Q: What does r2SCAN+D4 give for BaCa2Mg6Sb6 (space group P-31m) (remark: doubtful: it includes the strain energy of another functional's geometry)?
A: The energy relative to the composition-weighted average of CaMg2Sb2 and BaMg2Sb2 in their P-3m1 forms is 16.85 meV atom⁻¹.